Q: What does r2SCAN meta-GGA give for Pd<sub>2</sub>Rh<sub>3</sub> (space group R-3m)?
A: The mean Bader basin volume V<sub>Bader</sub> of Rh is 13.9 Å^3 and the mean Bader basin volume V<sub>Bader</sub> of Pd is 14.6 Å^3.

Task: estimate the r2SCAN meta-GGA result for NbHfC<sub>2</sub> (space group P4/mmm).
Answer: mean Bader basin volume V<sub>Bader</sub> of Hf 10.7 Å^3, mean Bader basin volume V<sub>Bader</sub> of Nb 11.2 Å^3 and mean Bader basin volume V<sub>Bader</sub> of C 12.7 Å^3